At the MACE-MPA-0 (machine-learned potential) level, Sr3In4Ga2 [C2/m] shows a lowest optical phonon at the zone centre (negative if imaginary) of 34.64 cm⁻¹.